Within hybrid DFT (HSE06), tetragonal molybdenum monoboride (+2% uniaxial strain along [001]) is found to have a calculated bandgap of 0.00 eV. When unstrained MoB (α, I41/amd) is measured, the band gap is 0 eV (metallic, no gap).